{"compound": "HfTiMoNi", "space_group": "F-43m", "method": "HSE", "E_f [eV atom⁻¹]": -0.20}
{"compound": "Cu2ZrS3", "space_group": "C2/m", "method": "vdW-DF3-opt2", "remark": "doubtful: it includes the strain energy of another functional's geometry", "E_f [eV atom⁻¹]": -0.99}
{"compound": "AgAlGeSe2S2", "space_group": "C2", "method": "HSE", "E_f [eV atom⁻¹]": -0.62}
{"compound": "In2GaPAs2", "space_group": "P3m1", "method": "GGA-PBEsol", "E_f [eV atom⁻¹]": -0.22}
{"compound": "TiAu2F6", "space_group": "P-31m", "method": "GGA-PBEsol", "E_f [eV atom⁻¹]": -1.94}
{"compound": "Mo5FeGe2", "space_group": "P-4m2", "method": "GGA-PBEsol", "E_f [eV atom⁻¹]": -0.10}
{"compound": "TlKTe2", "space_group": "I4/mcm", "method": "HSE", "E_f [eV atom⁻¹]": -0.62}
{"compound": "ordered Pb2ZnSe2.5Te0.5", "space_group": "P-3m1", "method": "DFT-LDA", "remark": "doubtful: it includes the strain energy of another functional's geometry", "E_f [eV atom⁻¹]": -0.41}
{"compound": "SnMgF6", "space_group": "P312", "method": "GGA-PBEsol", "E_f [eV atom⁻¹]": -2.89}
{"compound": "Mo2PtCu", "space_group": "Pmm2", "method": "r²SCAN", "E_f [eV atom⁻¹]": -0.07}
{"compound": "CoIrYSi2", "space_group": "I-4m2", "method": "r²SCAN", "E_f [eV atom⁻¹]": -0.98}
{"compound": "TiBaAs2O8", "space_group": "C2/m", "method": "HSE", "E_f [eV atom⁻¹]": -2.19}